Computed values

* α-cristobalite SiO2(101) at a hydroxyl coverage of 4.9 nm⁻² (one OH per silanol Si), reaction O-H* + BMe3 → O-BMe2* + CH4 (first ligand exchange), 1.63 nm² cell: transition-state theory on HSE06-D3(BJ)//r2SCAN+rVV10 with a CCSD(T) cluster correction (remark: r2SCAN+rVV10 missed its lab check on barriers) log10 of the number of barrier crossings per second per free site from the gas at 1 Torr and 100 °C -8.9, log10 of the number of barrier crossings per second per free site from the gas at 1 Torr and 200 °C -7.0, log10 of the number of barrier crossings per second per free site from the gas at 1 Torr and 300 °C -5.8, log10 of the number of barrier crossings per second per free site from the gas at 1 Torr and 400 °C -4.8, lg(k/s⁻¹) for passage over the barrier from the adsorbed state at 100 °C -2.6, lg(k/s⁻¹) for passage over the barrier from the adsorbed state at 200 °C 0.3
* the reaction Al(CH3CH(CH2)CH3)3Cl* → Al(CH3CH(CH2)CH3)3* + Cl* on Al-terminated RuAl(100): rev-vdW-DF2 Al-Cl bond length in the transition state (breaking bond) 3.53 angstrom, magnitude of the TS imaginary frequency with the slab atoms held fixed 38 1/cm, transition-state net Bader charge of the adsorbate -1.05 e, zero-point energy correction to the forward activation energy 0.01 eV